Simulation summary

| compound | symmetry | theory | electronic permittivity by r2SCAN |
|---|---|---|---|
| tetragonal AgIn2PSe2 | I-4m2 | r²SCAN | 9.07 |
| hexagonal TbHBr2 | P6_3/mmc | r²SCAN | 4.01 |
| ZnBeSe2 | I-42d | r²SCAN | 5.99 |
| tetragonal GaAlP2 | P-4m2 | r²SCAN | 8.33 |
| monoclinic Ag2ZnSiS4 | Pc | r²SCAN | 5.85 |
| scheelite HfGeO4 | - | r²SCAN | 4.33 |
| orthorhombic BiTaO4 | Pnna | r²SCAN | 5.41 |
| SrLa2Se4 | I-42d | r²SCAN | 7.43 |
| Li2CdSnS4 | Pmn21 | r²SCAN | 4.58 |
| CaGe2O5 | Pbam | r²SCAN | 3.64 |
| wolframite InTaO4 | P2/c | r²SCAN | 4.49 |
| tetragonal BaSr3Zr4O12 | P4/mmm | r²SCAN | 4.27 |